rev-vdW-DF2 run on Ge5S2Se2Te (Cm), neutral Ge vacancy (site 5 of 5), 30-atom cell, from the pure elements (remark: doubtful: it includes the strain energy of another functional's geometry) finished: formation energy = 0.59 eV
PBEsol run on cubic MnCrVSi (No. 216) finished: elastic Debye temperature = 604.9 K
HSE06 run on ilmenite-type magnesium metagermanate (No. 148) finished: formation energy = -2.20 eV per atom [experiment: MgGeO3 (phase not stated): formation enthalpy -2.5046 eV/atom (298 K)]
r2SCAN+SOC run on tetragonal In2AuBaGe (No. 107), (100) face, thickness t = 4.7 Å finished: density of states within about 0.2 eV of the Fermi level = 0.496 states/eV per atom